First-principles data

Compound, Case, Method, Remark, Result
OH-terminated a-WO3 (4.1 OH/nm²) as a model for tungsten native oxide, "reaction O-H* + MoCl5 → O-MoCl4* + HCl at a full inhibitor layer of (dimethylamino)trimethylsilane (bound by SiMe3(NMe2) + H* → SiC3H9* + C2H7N; 2.7 per nm²), 1.46 nm² of surface per supercell", rev-vdW-DF2//r²SCAN+rVV10, "not checked against measurements; from a constrained structure, not a true saddle; may be too low, as electrons probably enter the slab's coarsely sampled conduction band; one patch of a glass that a learned potential made; the true top may be higher", "transition-state level, with the zero of energy at the separated reactants 2.01 eV; activation barrier relative to the adsorbed state 2.45 eV; transition-state energy difference between the inhibited and uninhibited surfaces (inhibited − uninhibited, each at its best site) 2.11 eV"
bare (110) face of tungsten, "reaction HfCp(NMe2)3 → C11H22HfN3* + H* (by C-H scission; HfCp(NMe2)3 = (cyclopentadienyl)tris(dimethylamido)hafnium) at a full inhibitor layer of methanethiol (bound by MeSH → CH3S* + ½ H2; 8.1 per nm²), less one molecule per cell,, 1.48 nm² of surface per supercell", r²SCAN+rVV10, not checked against measurements; an unconfirmed saddle; the reference layer relaxed to a lower form, "transition-state level, with the zero of energy at the separated reactants 1.62 eV; activation barrier relative to the adsorbed state 2.35 eV; transition-state energy difference between the inhibited and uninhibited surfaces (inhibited − uninhibited, each at its best site) 4.83 eV"
amorphous SiO2 surface bearing 4.1 OH groups per nm², "reaction O-H* + MoF6 → O-MoF5* + HF at a full inhibitor layer of acetic acid (bound by AcOH + OH* → C2H3O2* + H2O; 3.4 per nm²), less one molecule per cell,, 1.45 nm² of surface per supercell", rev-vdW-DF2//r²SCAN+rVV10, not checked against measurements; one patch of a glass that a learned potential made; the slab has a lower form, "transition-state level, with the zero of energy at the separated reactants 0.62 eV; activation barrier relative to the adsorbed state 0.71 eV; ΔE_rxn (separated reactants → adsorbed products) -0.41 eV; net reaction energy with reactants and products at infinite separation -0.01 eV"
amorphous HfO2, "reaction Hf-O + NH3 → Hf-NH2 + H-O of one molecule with one Hf-O bond, at one 2.04 Å bond picked as typical, with the attacked Hf bonded to 6 O, and the leaving O to 3 Hf at angles of 103° and 140° to the bond", r²SCAN+rVV10, "barely checked against measurements; a learned potential made the glass; other bonds change too; probably about 0.2 eV too low, to judge by coupled cluster on molecules; the search is unsure in glasses with a metal; the attacked bond doesn't fully break; counted from a lower form of the glass", relative TS energy ΔETS (w.r.t. the gas-phase reactant and guest-free glass) 2.69 eV
amorphous La2Si2O7, "reaction La-O + H2O → La-OH + H-O of one molecule with one La-O bond, at one 2.16 Å bond picked for a low transition state, with the attacked La bonded to 6 O, and the leaving O to 3 La at angles of 127° and 138° to the bond", r²SCAN+rVV10, "barely checked against measurements; a learned potential made the glass; probably about 0.2 eV too low, to judge by coupled cluster on molecules; the search is unsure in glasses with a metal; the attacked bond doesn't fully break; a higher saddle may lie on the way", relative TS energy ΔETS (w.r.t. the gas-phase reactant and guest-free glass) -0.74 eV
organosilicate glass (SiCOH) with CH2 as a quarter of its bridges (modelled as Si32C16O48H32), "reaction Si-O + NH3 → Si-NH2 + H-O of one molecule with one Si-O bond, mean over 3 typical bonds", r²SCAN on r²SCAN+rVV10 geometries, "barely checked against measurements; the glass is a bond-switching model; probably about 0.2 eV too low, to judge by coupled cluster on molecules", relative TS energy ΔETS (w.r.t. the gas-phase reactant and guest-free glass) 2.23 eV; activation energy relative to the molecule's lowest-energy state next to the bond 2.21 eV
bare (0001) face of ruthenium, "reaction Ru(EtCp)2 → C14H17Ru* + H* (by C-H scission; Ru(EtCp)2 = bis(ethylcyclopentadienyl)ruthenium) at a full inhibitor layer of 1,3-dimethylimidazol-2-ylidene (bound by IMe → C5H7N2* + ½ H2; 3.8 per nm²), 1.57 nm² of surface per supercell", rev-vdW-DF2//r²SCAN+rVV10, not checked against measurements; a higher saddle may lie on the way, "transition-state level, with the zero of energy at the separated reactants 2.46 eV; activation barrier relative to the adsorbed state 3.06 eV; transition-state energy difference between the inhibited and uninhibited surfaces (inhibited − uninhibited, each at its best site) 4.30 eV"
amorphous-phase Y2Si2O7, "reaction Si-O + H2O → Si-OH + H-O of one molecule with one Si-O bond, one typical bond, r(Si–O) = 1.64 Å, CN(attacked Si) = 4 O, CN(leaving O) = 1 Si + 2 Y, θ at O = 97°, 124° relative to the bond", r²SCAN+rVV10, "barely checked against measurements; a learned potential made the glass; other bonds change too; probably about 0.2 eV too low, to judge by coupled cluster on molecules; the search is unsure in glasses with a metal; the highest of 2 saddles; a higher saddle may lie on the way", relative TS energy ΔETS (w.r.t. the gas-phase reactant and guest-free glass) 1.50 eV